compound	symmetry	system	theory	remark	result	measured
BaNb2O6	C2/m	-2.4% uniaxial strain along [001]	SevenNet-l3i5 (machine-learned potential)	-	strain energy per atom 3.665 meV/atom; σ$_{uniaxial}$ (tensile > 0) -3.079 GPa	-
LaScP$_{2}$	#166	-	LDA	-	calculated band gap 0.00 eV	-
LiNa2BN2	I4/mmm	-	TASK	-	CBM effective mass 0.54 mₑ	-
Cs2SCl4Br2	I4/mmm	-	r2SCAN	-	hole conductivity effective mass (directional harmonic mean) 1.994 mₑ	-
BaLa$_{2}$Zn$_{3}$	#123	-	PBEsol	-	formation enthalpy -0.22 eV/atom	-
silver hexafluoroantimonate	#148	12 GPa	PBEsol+D3(BJ)	without LO-TO splitting	top zone-centre optical mode 652 cm-1	-
Hf$_{2}$GeSiO$_{8}$	#35	-	PBEsol	-	bulk modulus 234 GPa	-
palmierite-type barium orthovanadate	-	under uniaxial strain of +1.5% in the [1$\bar{1}$00] direction, other dimensions fixed	HLE17	-	calculated lowest direct bandgap 3.896 eV	unstrained Ba3V2O8 (rhombohedral, R-3m): optical gap 4.0 eV (fundamental absorption boundary, optical absorption)
rock-salt CaTe	Fm-3m	at 1.5 GPa	HSE06	-	calculated lowest direct bandgap 3.548 eV	-
In$_{2}$Te	#63	(100) biaxial strain, ε$_{∥}$ = +2%, ε$_{⊥}$ = 0	r2SCAN	without LO-TO splitting	top zone-centre optical mode 104 cm-1	-
BaTaP$_{2}$	#166	-	r²SCAN+SOC	-	formation enthalpy -0.91 eV/atom	-
In$_{2}$CoSn	#194	-	BLYP	-	magnetic moment 0.15 μ_B/atom	-
MoAgNi$_{2}$	#119	constrained to the MoRuNi$_{2}$ lattice	LDA	-	electronic DOS in a window of about ±0.2 eV centered on the Fermi energy 1.089 states/eV per atom; ⟨v$_{F}$⟩ 2.257 10⁵ m/s; largest single-site spin moment (m$_{max}$) 0.000 Bohr magnetons	-
PbSnSe$_{2}$	#129	-	PBEsol+SOC	doubtful: it includes the strain energy of another functional's geometry	formation enthalpy -0.46 eV/atom	-
SrSiAsP	#24	-	LDA	doubtful: it includes the strain energy of another functional's geometry	formation enthalpy -0.67 eV/atom	-
BaCuO2	P4/mmm	-	r2SCAN	-	minimum optical phonon frequency ω$_{min}$ at the Γ point (imaginary modes negative) 138.9 cm-1	-
ordered In$_{0.8}$Ga$_{0.2}$N	#82	-	PBEsol	-	C44 89.75 GPa; isotropic Poisson ratio (VRH) 0.317; theoretical Vickers hardness (H$_{v}$, empirical model) 9.085 GPa; speed of sound (longitudinal, polycrystalline) 5.734 km s⁻¹; polycrystalline shear wave velocity 2.969 km s⁻¹; θ$_{D}$ from elastic constants 405.1 K	-
Co$_{7}$Ge	#225	-	r2SCAN	without LO-TO splitting	top zone-centre optical mode 299 cm-1	-
NaCd$_{2}$GaSe$_{4}$	#121	-	r2SCAN	-	formation enthalpy -0.88 eV/atom	-
Al3AsSb2	Pmm2	-	AM05	-	CBM effective mass 0.14 mₑ	-
TiNi2	Fd-3m	-	PET-OMat-S (machine-learned potential)	-	highest phonon frequency at q = 0 for the cell used in the calculation 409.0 cm-1	-
NaSc2BiO6	R3	at 8 GPa	revPBE0+SOC	-	average volume per atom 12.2 Å3/atom	-
Pd$_{2}$AuCu$_{3}$	#123	-	optPBE-vdW	without LO-TO splitting	top zone-centre optical mode 198 cm-1	-
Ir$_{5}$Pt	#65	+1% (001) biaxial strain	PBEsol	-	average volume per atom 14.4 Å3/atom	-
manganese diphosphide	#191	-	PET-OMat-S (machine-learned potential)	not the ground state; doubtful: it relaxed to a cell whose proportions differ from the given one's by over 8%	average volume per atom 13.8 Å3/atom	-
cristobalite-type boron arsenate	#82	+1.2% (110) biaxial strain	r2SCAN	without LO-TO splitting	top zone-centre optical mode 982 cm-1	-
IrPdCuGa	#216	10 GPa	r2SCAN	-	average volume per atom 12.9 Å3/atom	-
LaSc2Ni	P4/mmm	-	PET-OMat-S (machine-learned potential)	-	minimum optical phonon frequency ω$_{min}$ at the Γ point (imaginary modes negative) 74.82 cm-1	-
InAl$_{3}$P$_{3}$Sb	#25	(001) biaxial strain, ε$_{∥}$ = +3%, ε$_{⊥}$ = 0	r²SCAN-L	-	strain energy per atom 19.71 meV/atom; mean in-plane normal stress in the tension-positive convention 4.393 GPa	-
PbSnSSe	#160	(0001) biaxial strain, ε$_{∥}$ = +2.4%, ε$_{⊥}$ = 0	PBE0-1/3	doubtful: the cells may differ in a second way, such as a distortion that only some of them made, so their differences needn't come from the stated change	calculated lowest direct bandgap 1.613 eV	-
RbAgF2	R-3m	-	SevenNet-l3i5 (machine-learned potential)	-	bulk modulus 15 GPa	-
Sn$_{4}$PbGeS$_{2}$Te$_{4}$	#8	-	r2SCAN	-	formation enthalpy -0.30 eV/atom	-